DFT results

According to ωB97M-V//ωB97X-D3(BJ), the dissociative (e,2e) reaction of gas-phase GeF(NH$_2$) leading to neutral Ge(NH$_2$) and the F⁺ ion (remark: not checked against measurements) has a thermodynamic threshold (T = 0 K) of 22.94 eV.